First-principles data

* monoclinic Al8Cu2Co(001) surface in C2/m, 14.9-Å-thick slab: HSE06 work function 4.2 eV
* hexagonal CuAu2Y3Mg3(10-10) surface in P-62m, 13.0-Å-thick slab: r²SCAN+SOC work function 3.2 eV
* orthorhombic AgPdSc(010) surface in Cmcm, 13.7-Å-thick slab: vdW-DF-cx work function 3.7 eV
* tetragonal PtCo2Fe(110) surface in P4mm, 7.4-Å-thick slab: PBEsol work function 5.0 eV
* hexagonal PbZnYb(10-10) surface in P63mc, 16.3-Å-thick slab: PBEsol work function 4.3 eV
* Sn4Ir4In2Ca, (001) film, thickness t ≈ 14 Å (ordered-cell indices), Ge substitution at the outermost Sn sites: r2SCAN work function 4.9 eV
* tetragonal Mn4ScP2(100) surface in P42/mnm, 13.5-Å-thick slab: PBEsol (remark: doubtful) work function 4.9 eV
* trigonal AgRh2Sr6(10-11) surface in P-31m, 9.5-Å-thick slab: N12 work function 2.2 eV
* Ba3Ca, (110) film, about 14 Å thick, with La for the outermost Ba: HSE06 work function 2.8 eV
* CoNbGe2 in P4/nmm, (101) surface, 13.5 Å film: BEEF-vdW work function 4.9 eV
* V2MnPd6 in C2/m, (100) surface, 8.1 Å film: PBEsol (remark: doubtful) work function 4.3 eV
* tetragonal La2BaO2(101) surface in I4/mmm, 8.1-Å-thick slab: r2SCAN work function 2.2 eV
* cubic erbium monosulfide(110) surface in Fm-3m, 9.7-Å-thick slab: PBEsol (remark: not the ground state) work function 2.5 eV
* Ag2GeTe3 in Imm2, (010) surface, 13.1 Å film: PBEsol work function 4.9 eV
* rhombohedral Pd2PtTe6(11-20) surface in R-3, 10.5-Å-thick slab: PBEsol work function 4.9 eV
* Sc4Ir2Si, (0001) film, about 15 Å thick (on the ordered crystal's own axes), with Ti for the outermost Sc: r2SCAN (remark: doubtful) work function 3.1 eV